HSE06 predicts that Rh2CuV [Fm-3m] (remark: without LO-TO splitting) has a top optical phonon of 240 cm-1.
PBEsol+SOC gives ZrIrCuAl [F-43m] a density of states within about 0.2 eV of the Fermi level of 0.708 states/eV per atom.